Computed values

At the HSE06 on r2SCAN geometries level, a Ga atom (bonded to 5 O at 1.86 to 1.95 Å) in amorphous In-Ga-Zn oxide (In:Ga:Zn = 2:3:1) (defect-free, quenched sample 8) (remark: such values missed their lab check; a learned potential made the glass) shows a quadrupole coupling C_Q of ⁷¹Ga of 17.5 MHz.
According to r2SCAN, a Ga atom (bonded to 5 O; to 4 O without the defect; 3.58 Å from the defect) at an O vacancy (charge +2; the missing O was bonded to 2 Ga and 1 Zn; nearest metals Ga at 2.0 Å, Ga at 2.1 Å, Zn at 2.5 Å, Ga at 3.6 Å and Zn at 3.7 Å) in amorphous Ga-Zn mixed oxide with a molar Ga-to-Zn ratio of 5:1 (remark: such values missed their lab check; a learned potential made the glass) has a quadrupole coupling C_Q of ⁷¹Ga of 8.6 MHz and a field-gradient asymmetry η of 0.79.
According to r2SCAN, a Ga atom (with a share of the trapped electrons; neighbours O at 1.86, 1.93 and 2.02 Å; nearest metal Zn at 2.50 Å; 3.48 Å from the defect) at interstitial H (charge -1; as a hydroxyl; nearest metals Zn at 2.4 Å, Zn at 2.4 Å, Zn at 2.6 Å, Zn at 2.7 Å and Zn at 3.2 Å) in amorphous Ga-Zn mixed oxide with a molar Ga-to-Zn ratio of 1:1 (remark: such values missed their lab check; a learned potential made the glass; metals trap two of the electrons; includes a lasting rearrangement of the glass) has a quadrupole coupling C_Q of ⁷¹Ga of -29.5 MHz and a field-gradient asymmetry η of 0.67.
At the HSE06 on r2SCAN geometries level, a Ga atom (bonded to 4 O; 2.51 Å from the defect) at interstitial H (charge -1; as a hydroxyl; nearest metals Ga at 2.3 Å, Ga at 2.5 Å, In at 2.6 Å, In at 3.1 Å and In at 3.2 Å) in amorphous oxide with a metal composition of In:Ga:Zn = 3:2:1 (remark: such values missed their lab check; a learned potential made the glass; metals trap two of the electrons, and in HSE06 such forms are almost never as stable as charge +1; includes a lasting rearrangement of the glass) shows a quadrupole coupling C_Q of ⁷¹Ga of 19.4 MHz.
At the LAK on r2SCAN geometries level, a Ga atom (bonded to 4 O; 2.40 Å from the defect) at interstitial H (charge +1; as a hydroxyl; nearest metals Ga at 2.4 Å, Ga at 2.4 Å, Ga at 2.6 Å, Ga at 2.9 Å and Ga at 2.9 Å) in amorphous Ga-Zn mixed oxide with a molar Ga-to-Zn ratio of 2:1 (remark: such values missed their lab check; a learned potential made the glass; includes a lasting rearrangement of the glass) shows a quadrupole coupling C_Q of ⁷¹Ga of -24.8 MHz.
At the HSE06 on r2SCAN geometries level, a Ga atom (bonded to 4 O; 2.54 Å from the defect) at an O vacancy with one H 2.4 Å away (charge -1; as H on metal; the missing O was bonded to 4 Zn; the metals nearest to the vacant site are Zn at 1.6 Å, Zn at 1.6 Å, Zn at 1.8 Å, Zn at 2.3 Å and Zn at 3.2 Å) in amorphous Ga-Zn mixed oxide with a molar Ga-to-Zn ratio of 1:5 (remark: such values missed their lab check; a learned potential made the glass; the structure isn't a minimum in HSE06; it may ionize in a larger cell; metals trap two of the electrons, and in HSE06 such forms are almost never as stable as charge +1) shows a quadrupole coupling C_Q of ⁷¹Ga of -15.1 MHz.
According to r2SCAN, a Ga atom (bonded to 4 O at 1.82 to 1.87 Å) (the 2nd highest in coupling of 3 such) in amorphous In-Ga mixed oxide with a molar In-to-Ga ratio of 1:5 (defect-free, melt-quenched sample 4) (remark: such values missed their lab check; a learned potential made the glass) has a quadrupole coupling C_Q of ⁷¹Ga of 16.3 MHz and a field-gradient asymmetry η of 0.71.
According to r2SCAN, a Ga atom (bonded to 5 O at 1.95 to 2.04 Å) in amorphous In-Ga mixed oxide with a molar In-to-Ga ratio of 3:1 (defect-free, melt-quenched sample 5) (remark: such values missed their lab check; a learned potential made the glass) has a quadrupole coupling C_Q of ⁷¹Ga of 15.5 MHz and a field-gradient asymmetry η of 0.26.
According to LAK on r2SCAN geometries, a Ga atom (bonded to 4 O; 3.93 Å from the defect) at an O vacancy holding one H (charge -1; as H on metal; the missing O was bonded to 1 Ga and 2 Zn; nearest metals Zn at 1.3 Å, Zn at 2.0 Å, Ga at 2.7 Å, Ga at 3.2 Å and Ga at 3.4 Å) in amorphous Ga-Zn mixed oxide with a molar Ga-to-Zn ratio of 1:2 (remark: such values missed their lab check; a learned potential made the glass; metals trap two of the electrons, and in HSE06 such forms are almost never as stable as charge +1; the sign means little, as η is near 1) has a quadrupole coupling C_Q of ⁷¹Ga of -17.0 MHz.
According to LAK on r2SCAN geometries, a Ga atom (with a share of the trapped electrons; neighbours O at 1.87, 1.90 and 1.91 Å; nearest metal Ga at 2.54 Å; 1.59 Å from the defect) at an O vacancy with one H 2.2 Å away (charge -1; as H on metal; the missing O was bonded to 2 Ga and 1 Zn; the metals nearest to the vacant site are Ga at 1.6 Å, Ga at 1.6 Å, Zn at 2.1 Å, Ga at 3.2 Å and Zn at 3.4 Å) in InGaZnO₄ (amorphous, quench rate = 3 K/ps) (remark: such values missed their lab check; a learned potential made the glass; metals trap two of the electrons, and in HSE06 such forms are almost never as stable as charge +1) has a quadrupole coupling C_Q of ⁷¹Ga of -14.9 MHz and a field-gradient asymmetry η of 0.79.
According to HSE06 on r2SCAN geometries, a Ga atom (bonded to 4 O; 3.12 Å from the defect) at interstitial H (charge +1; as a hydroxyl; nearest metals Ga at 2.5 Å, In at 2.6 Å, In at 2.9 Å, Ga at 3.1 Å and Ga at 3.2 Å) in amorphous In-Ga mixed oxide with a molar In-to-Ga ratio of 1:1 (remark: such values missed their lab check; a learned potential made the glass) has a quadrupole coupling C_Q of ⁷¹Ga of 13.2 MHz.
At the HSE06 on r2SCAN geometries level, a Ga atom (with a share of the trapped electrons; neighbours O at 1.87, 1.89 and 1.91 Å; nearest metal Ga at 2.53 Å; 2.46 Å from the defect) at interstitial H (charge -1; as a hydroxyl; nearest metals Ga at 2.5 Å, Ga at 2.6 Å, In at 2.6 Å, Ga at 2.8 Å and In at 2.8 Å) in amorphous In-Ga mixed oxide with a molar In-to-Ga ratio of 1:2 (remark: such values missed their lab check; a learned potential made the glass; metals trap two of the electrons, and in HSE06 such forms are almost never as stable as charge +1; includes a lasting rearrangement of the glass) shows a quadrupole coupling C_Q of ⁷¹Ga of -18.5 MHz and a field-gradient asymmetry η of 0.43.